Simulation summary

When the reaction Rh(C2H4)2(Cp)* → Rh(C2H4)(Cp)* + C2H4* on Rh(211) precovered with 1.7 (Cp) per nm² (1.78 nm² cell) is calculated with rev-vdW-DF2 (remark: the layer rearranges into a higher form than its reference, and a lower one may exist; the search may have missed a lower arrangement of the layer), the Rh-C distance in the transition state (breaking bond) is 2.32 Å, the magnitude of the transition state's imaginary frequency (rigid slab) is 102 cm-1, the net Bader charge on the adsorbate in the transition state is -0.39 e and the zero-point correction to the forward barrier is -0.01 eV.